First-principles data

amorphous SiO2 with 4.1 OH per nm², band of the Si-O stretch of OH bonded to Si (mixed with the motion of the slab's own bonds; bend of OH bonded to Si; one mode per cell) at the reacting site after the step O-H* + SiHCl3 → O-SiHCl2* + HCl, 1.5 nm² cell | r2SCAN+rVV10 (remark: one small patch, and a learned potential made the glass; the product may have lower forms; less sure, as it couples to atoms that were held) | proportion of the band due to the named motion 43 %